First-principles data

Within r2SCAN+rVV10, polar orthorhombic (Pca21) ZrO2 with Mg on 3.12% of the cation sites, compensating vacancies on 1.56% of the O sites and uncompensated vacancies on 1.56% of the O sites (stress-free, one quasi-random Zr31MgO62 cell, lowest unconstrained path found for polarization reversal in 32 formula units) (remark: not checked against measurements; may be too high; a path that begins at a vacancy wasn't tried) is found to have a polarisation switching barrier of 34.8 meV per formula unit. tetragonal dizirconium silicide (Zr2Si) (space group I4/mcm) (0.2 at.% excess Zr) was studied in r2SCAN + transition-state theory with r2SCAN vibrations (remark: this method missed its lab check on diffusion in compounds; a lower path may exist), where its frequency factor D0 for net zirconium transport perpendicular to the c axis (not tracer diffusion) equals 0.1 cm²/s. Within TASK on r2SCAN geometries, AlN (P63mc) with Ge on 6.25% of the Al sites (3.0×10²¹ cm⁻³) (periodic array of neutral dopants, at the undoped r2SCAN lattice, no spin-orbit coupling) (remark: not checked against measurements; its carriers are neither clearly free nor bound) is found to have a ΔEV on doping (host-core aligned) of -0.058 eV, a remaining spectral weight at the top of the valence band of 98 %, a VBM weight on Ge of 0.9 % and an Ev(minority spin) − Ev(majority spin) of 0.041 eV. Within RPBE//rev-vdW-DF2, acac ligand detachment from Mo(acac)3* to give Mo(acac)2* + acac* on Mo(110) with O preadsorbed at 9.1 × 10¹⁴ atoms/cm² (1.75 nm² cell, acac: acetylacetonate) (remark: a lower path may have been missed; the reactant is unbound in this method, so this means little) is found to have an activation energy from the adsorbed reactant of 0.26 eV. Within r2SCAN with HSE06 band edges, an iridium dopant on an aluminum site in monoclinic ordered Sc0.125Al0.875N (space group Cm) (an ordered alloy, on the 2a site with 4 N neighbours at a mean 1.91 Å) (remark: spin-orbit coupling matters here, and is left out; less sure for a partly filled d or f shell; a charge may not be stable; an unsure finite-size correction; the host's gap may be too narrow) is found to have a (4-/3-) transition level above the valence band of 5.22 eV and a (4-/3-) transition level below the conduction band of 0.13 eV. Within r2SCAN+rVV10, a single Pt adatom at a close-packed step of Rh(100) (remark: the program warned about an electronic state; the slab's magnetism may be an artefact) is found to have a relative energy of the lower-edge step site (terrace = 0) of -0.383 eV. Within DFT-PBEsol, CaTiO3 (perovskite, 8 f.u.) with 1 Mg-for-Ti and 2 Nb-for-Ti substitutions (lowest arrangement found, stress-free, space group P1) (remark: not checked against measurements) is found to have a lowest optical phonon frequency at q = 0 (40-atom cell, no non-analytic correction) of 64 cm⁻¹ and a Gamma-point frequency of the top optical branch (40-atom cell, nonanalytic term omitted) of 806 cm⁻¹. Within r2SCAN+rVV10, the band of the Ge-B stretch of BH2 bonded to Ge (one mode per cell) at the reacting site after the step BH3(g) → BH2* + H* (at two bonded surface atoms (bare Ge and bare Ge)) on Si(110) surface with all other sites capped by H (1.3 nm² cell) (remark: not checked against measurements; the product may have lower forms) is found to have an out-of-plane IR intensity per cell of 1.6 km/mol.